formula	system	theory	remark	result
amorphous InGaZnO4 of low density (5.53 g/cm³)	Zn atom (bonded to 4 O at 1.90 to 2.05 Å), defect-free, quenched sample 4	r2SCAN with semicore states	such values missed their lab check; a learned potential made the glass	quadrupole coupling C_Q of ⁶⁷Zn 23.8 MHz
amorphous SiO2 with 4.1 OH per nm²	etch step (*O)3SiF + HCl(g) + H2O(g) → (*O)2SiClF + *OH + H2O(g) (HCl breaking the Si-O back bond, with H2O as the proton's relay), at the Si that starts bonded to F at 1.58, O at 1.60, O at 1.61 and O at 1.63 Å, whose 1.63 Å bond breaks, 1.45 nm² cell	transition-state theory on HSE06-D3(BJ)//r2SCAN+rVV10 with a CCSD(T) cluster correction	r2SCAN+rVV10 missed its lab check on barriers; a lower path may exist; one patch of a glass that a learned potential made; one site of one small amorphous model; the reference surface relaxed to a lower form; the surface is metastable, as it has a lower form	log10 of the rate constant of crossing the barrier in s⁻¹ (from the adsorbed state, 25 °C) -7.9; log10 of the rate constant of crossing the barrier in s⁻¹ (from the adsorbed state, 250 °C) 1.0; log10 of the rate constant of crossing the barrier in s⁻¹ (from the adsorbed state, 600 °C) 5.8